Crystal  Space group  Functional  Single-layer thickness (outermost atoms, center to center) [Å]  Lattice strain on going from bulk to free-standing monolayer [%]  Stacking period per layer in the parent crystal [Å]  Shortest interatomic distance between layers [Å]
Ca2CuO2Br2  I4/mmm, no. 139  r2SCAN+rVV10  5.96  -0.3  8.60  3.83
Ag2Te  P4212, no. 90  r2SCAN+rVV10  3.63  -1.8  4.76  3.63
CuTaNbS4  P3m1, no. 156  r2SCAN+rVV10  9.62  0.0  12.67  3.61
BaNi  P63/mmc, no. 194  r2SCAN+rVV10  4.10  0.0  8.43  4.93